First-principles data

non-crystalline In–Ga–Zn oxide with [In]:[Ga]:[Zn] = 5:1:3, Zn atom (bonded to 5 O; 3.52 Å from the defect) at an O vacancy (charge +2; the missing O was bonded to 3 In; nearest metals In at 2.1 Å, In at 2.4 Å, In at 2.5 Å, Ga at 3.1 Å and Zn at 3.5 Å) / r2SCAN (remark: not checked against measurements; a learned potential made the glass; without the cell's charged background, about 0.2 eV higher per unit of positive charge; with the core hole its sign may differ) / Zn 1s binding energy shift in the initial-state approximation, relative to the Zn mean in the pristine film -0.11 eV / initial-state Zn 1s core-level binding energy shift relative to the same atom in the defect-free structure 0.01 eV